First-principles data

amorphous In-Ga-Zn oxide (In:Ga:Zn = 3:1:1), In atom (neighbours O at 2.12, 2.12, 2.13, 2.19 and 2.27 Å; nearest metal In at 3.10 Å; 4.94 Å from the defect) at an O vacancy (charge +1; the missing O was bonded to 2 In, 1 Ga and 1 Zn; nearest metals Ga at 1.9 Å, In at 2.4 Å, In at 2.5 Å, Zn at 2.5 Å and In at 3.6 Å) / LAK on r2SCAN geometries (remark: a learned potential made the glass; it may ionize in a larger cell; this form is never the stable one in HSE06) / N_s↑ − N_s↓ in the atom's PAW sphere 0.008 electrons / p-orbital spin population in the atom's PAW sphere 0.002 electrons / net spin of d character in the atom's projector augmented-wave sphere 0.000 electrons
amorphous In-Ga-Zn oxide (In:Ga:Zn = 2:3:1), In atom (neighbours O at 2.06, 2.09, 2.10, 2.32 and 2.41 Å; nearest metal Ga at 3.03 Å; 2.15 Å from the defect) at an O vacancy (charge +1; the missing O was bonded to 3 In; nearest metals In at 2.0 Å, In at 2.1 Å, In at 2.5 Å, Zn at 3.4 Å and Ga at 3.5 Å) / r²SCAN (remark: a learned potential made the glass; this form is never the stable one in HSE06) / N_s↑ − N_s↓ in the atom's PAW sphere 0.030 electrons / p-orbital spin population in the atom's PAW sphere 0.023 electrons / net spin of d character in the atom's projector augmented-wave sphere 0.011 electrons